Within collision-limit rate theory on PW6B95-D3(BJ)//ωB97X-D3(BJ), the gas-phase protolysis HfF4 + CH3CH2OH → Hf(CH3CH2O)F3 + HF (remark: the same calculation in ωB97M-V missed its lab check on rates; no saddle was found, and the real rate may be far lower) is found to have a log10 of an upper bound on the high-pressure-limit rate coefficient in cm³ molecule⁻¹ s⁻¹ at 100 °C of -12.9, a log10 of an upper bound on the high-pressure-limit rate coefficient in cm³ molecule⁻¹ s⁻¹ at 200 °C of -12.1, a log10 of an upper bound on the high-pressure-limit rate coefficient in cm³ molecule⁻¹ s⁻¹ at 300 °C of -11.7 and a log10 of an upper bound on the high-pressure-limit rate coefficient in cm³ molecule⁻¹ s⁻¹ at 400 °C of -11.3.

Within collision-limit rate theory on PW6B95-D3(BJ)//ωB97X-D3(BJ), the gas-phase ligand exchange SiH(N(CH3)2)3 + AlCl3 → SiHCl(N(CH3)2)2 + Al(N(CH3)2)Cl2 (remark: not checked against measurements; no saddle was found, and the real rate may be far lower; the pair may be trapped as a complex; a second search found a slower path, over a saddle) is found to have a log10 of an upper bound on the high-pressure-limit rate coefficient in cm³ molecule⁻¹ s⁻¹ at 100 °C of -9.8, a log10 of an upper bound on the high-pressure-limit rate coefficient in cm³ molecule⁻¹ s⁻¹ at 200 °C of -9.7, a log10 of an upper bound on the high-pressure-limit rate coefficient in cm³ molecule⁻¹ s⁻¹ at 300 °C of -9.6 and a log10 of an upper bound on the high-pressure-limit rate coefficient in cm³ molecule⁻¹ s⁻¹ at 400 °C of -9.6.